Simulation summary

diamond cubic Si [Fd-3m], substitutional Zn atom paired with Cu in an interstitial position (Zn_Si–Cu_i), charge 0, spin 1/2, about Cs symmetry, nucleus: Si with 4 Si at 2.36 to 2.37 Å, 2.36 Å from the atom with the most spin, mean of 2 alike | PBEsol on HSE06 geometries | net spin on the atom (in its Voronoi cell): 0.028 electrons
β-Si3N4, substitutional P impurity at the Si site paired with a vacancy on the N sublattice (P_Si–V_N), charge -1, spin 1/2, on the N site with 3 Si at a mean 1.74 Å, about C1 symmetry, nucleus: Si with 4 N at 1.72 to 1.74 Å, 5.4 Å from the atom with the most spin | r²SCAN on HSE06 geometries (remark: this charge is never the stable one) | net spin on the atom (in its Voronoi cell): 0.009 electrons
α-quartz SiO2 [P3221], Ga on Si's site, charge +1, spin 1, about C1 symmetry, nucleus: Si with 4 O at 1.58 to 1.69 Å, 1.69 Å from the atom with the most spin, the lower in isotropic coupling's size of 2 such | r²SCAN on HSE06 geometries (remark: HSE06, which gave the structure, may spread the hole too far) | net spin on the atom (in its Voronoi cell): -0.016 electrons
Si2N2O [Cmc21], O on N's site next to a vacancy of Si, charge -2, spin 1/2, about C1 symmetry, nucleus: Si with 3 N at 1.64 to 1.77 Å and 1 O at 1.65 Å, 3.08 Å from the atom with the most spin | r²SCAN on HSE06 geometries | net spin on the atom (in its Voronoi cell): -0.002 electrons
o-HfO2 [Pca21], substitutional Al impurity at the Hf site (Al_Hf), charge 0, spin 1/2, about C1 symmetry, nucleus: Hf with 7 O at 2.01 to 2.36 Å, 2.36 Å from the atom with the most spin | DD-PBE0 on HSE06 geometries (remark: a lower, rearranged state exists; the electron may be partly the host's own) | net spin on the atom (in its Voronoi cell): -0.006 electrons
4H-SiC [P63mc], F on C's site next to a vacancy of Si, 4H polytype, charge -2, spin 1/2, on the hexagonal site of Si and the quasi-cubic site of C, about C1 symmetry, nucleus: Si with 4 C at 1.84 to 1.89 Å, 1.84 Å from the atom with the most spin | PBEsol on HSE06 geometries | net spin on the atom (in its Voronoi cell): 0.012 electrons
zincblende GaP, vacancy on the P sublattice (V_P), charge 0, spin 1/2, about Cs symmetry, nucleus: Ga with 3 P at 2.35 to 2.41 Å, with the most spin, mean of 2 alike | r²SCAN on HSE06 geometries (remark: this charge is never the stable one) | net spin on the atom (in its Voronoi cell): 0.165 electrons
monoclinic ZrO2 [P21/c], C on O's site next to a vacancy of O, charge -1, spin 1/2, on the O site with 4 Zr at a mean 2.21 Å and the O site with 3 Zr at a mean 2.09 Å, about C1 symmetry, nucleus: Zr with 7 O at 2.06 to 2.28 Å, 3.39 Å from the atom with the most spin | PBEsol on HSE06 geometries | net spin on the atom (in its Voronoi cell): 0.008 electrons
rutile SnO2 [P42/mnm], Mg on Sn's site, charge 0, spin 1, about C2v symmetry, nucleus: Sn with 6 O at 2.03 to 2.08 Å, 3.58 Å from the atom with the most spin, mean of 4 alike | HSE06 hybrid DFT | net spin on the atom (in its Voronoi cell): 0.000 electrons
zincblende SiGe [F-43m], substitutional B impurity at the Ge site paired with a vacancy on the Si sublattice (B_Ge–V_Si), an ordered alloy, charge 0, spin 1/2, about Cs symmetry, nucleus: Si with 4 Ge at 2.40 to 2.41 Å, 6.08 Å from the atom with the most spin, mean of 2 alike | PBEsol on HSE06 geometries | net spin on the atom (in its Voronoi cell): 0.019 electrons
cubic diamond (C), B–vacancy pair (B_C–V_C), charge 0, spin 1/2, about Cs symmetry, nucleus: C with 4 C at 1.54 to 1.56 Å, 2.44 Å from the atom with the most spin, mean of 2 alike, the higher in isotropic coupling's size of 2 such | r²SCAN on HSE06 geometries (remark: may be spin-contaminated) | net spin on the atom (in its Voronoi cell): 0.030 electrons
C-type Y2O3, oxygen divacancy (V_O–V_O), charge +1, spin 1/2, about C2 symmetry, nucleus: Y with 5 O at 2.22 to 2.32 Å, 4.19 Å from the atom with the most spin, mean of 2 alike | HSE06 hybrid DFT | net spin on the atom (in its Voronoi cell): 0.112 electrons | net s spin on the atom (in its PAW sphere): 0.008 electrons | net p spin on the atom (in its PAW sphere): 0.016 electrons | net d spin on the atom (in its PAW sphere): 0.037 electrons | net f spin on the atom (in its PAW sphere): 0.001 electrons